Calculated properties

compound, symmetry, method, result, experiment
Zn2Pt2O7, Fd-3m, DFT-r2SCAN, magnetic Curie temperature 150 K; spin-wave stiffness 403 meV Å²; exchange stiffness A 2.3 pJ/m, -
CuNi3Sn2S8, Imm2, DFT-r2SCAN, magnetic Curie temperature 263 K; magnetic transition temperature (MFA) 392 K; spin-wave stiffness 1500 meV Å²; exchange stiffness A 2.4 pJ/m, -
FeTi3Te6, R-3, DFT-r2SCAN, magnetic Curie temperature 232 K; magnetic transition temperature (MFA) 269 K; Weiss temperature θ_W 269 K; bandwidth of spin-wave excitations 92 meV, -
EuSO4, Pnma, r2SCAN+U, magnetic Curie temperature 0.88 K; magnetic transition temperature (MFA) 1.1 K; Weiss temperature θ_W 1.1 K; bandwidth of spin-wave excitations 0.12 meV; spin-wave stiffness 0.32 meV Å²; exchange stiffness A 0.01 pJ/m, Curie-Weiss temperature -4 K
BaAlV2O8, P-3m1, DFT-r2SCAN, magnetic Curie temperature 79 K; spin-wave stiffness 446 meV Å²; exchange stiffness A 0.99 pJ/m, -
IrPd2Pt, P4mm, DFT-r2SCAN, magnetic Curie temperature 124 K; magnetic transition temperature (MFA) 159 K; Weiss temperature θ_W 159 K; bandwidth of spin-wave excitations 154 meV; spin-wave stiffness 367 meV Å²; exchange stiffness A 2.4 pJ/m, -
Y2CoGa, Amm2, DFT-r2SCAN, magnetic Curie temperature 265 K; magnetic transition temperature (MFA) 372 K; Weiss temperature θ_W 372 K; bandwidth of spin-wave excitations 208 meV; spin-wave stiffness 695 meV Å²; exchange stiffness A 2.4 pJ/m, -
TiWCr, I4mm, DFT-r2SCAN, magnetic Curie temperature 45 K; magnetic transition temperature (MFA) 55 K; Weiss temperature θ_W 55 K; bandwidth of spin-wave excitations 239 meV, -
Zr4TiFe5, P4/mmm, DFT-r2SCAN, magnetic Curie temperature 859 K; magnetic transition temperature (MFA) 1280 K; Weiss temperature θ_W 1130 K; bandwidth of spin-wave excitations 575 meV, -
SrSc5In3, P63/mcm, DFT-r2SCAN, magnetic Curie temperature 111 K; magnetic transition temperature (MFA) 201 K; Weiss temperature θ_W 201 K, -
Eu(BH4)2, Pbcn, r2SCAN+U, magnetic Curie temperature 6.2 K; magnetic transition temperature (MFA) 8.1 K; Weiss temperature θ_W 8.1 K; bandwidth of spin-wave excitations 0.94 meV; spin-wave stiffness 2.7 meV Å²; exchange stiffness A 0.07 pJ/m, -
Eu5(BO3)3Cl, C222_1, r2SCAN+U, magnetic Curie temperature 12 K; magnetic transition temperature (MFA) 17 K; Weiss temperature θ_W 17 K; bandwidth of spin-wave excitations 2.0 meV; spin-wave stiffness 3.0 meV Å²; exchange stiffness A 0.16 pJ/m, -
EuRe2O8, P-3m1, r2SCAN+U, magnetic Curie temperature 0.51 K; magnetic transition temperature (MFA) 0.66 K; Weiss temperature θ_W 0.66 K; bandwidth of spin-wave excitations 0.074 meV; spin-wave stiffness 0.31 meV Å²; exchange stiffness A 0.00 pJ/m, -
Sc5MgSn3, P63/mcm, DFT-r2SCAN, magnetic Curie temperature 329 K; spin-wave stiffness 529 meV Å²; exchange stiffness A 2.9 pJ/m, -
Eu3V2O8, C2, r2SCAN+U, magnetic Curie temperature 16 K; magnetic transition temperature (MFA) 29 K; Weiss temperature θ_W 21 K; bandwidth of spin-wave excitations 4.2 meV; spin-wave stiffness 3.0 meV Å²; exchange stiffness A 0.14 pJ/m, -